Simulation summary

MgZnO₂, Pmc2₁ phase, with 6.25% of Zn replaced by Mo (1.3 × 10^21 cm^-3), ordered alloy, periodic array of neutral dopants, at the undoped r2SCAN lattice, site symmetry 1, no spin-orbit coupling | LAK on r²SCAN geometries (remark: not checked against measurements; another form is close in energy, and other methods may prefer it; its carriers are neither clearly free nor bound) | calculated mean energy of the second-lowest majority-spin Mo d level in the gap (above the valence band edge): 2.80 eV | calculated bottom of the second-lowest majority-spin Mo d level in the gap (above the valence band edge): 2.43 eV | calculated top of the second-lowest majority-spin Mo d level in the gap (above the valence band edge): 2.92 eV | filling of the second-lowest majority-spin Mo d level in the gap: 98 % | share on Mo of the second-lowest majority-spin Mo d level in the gap: 65 %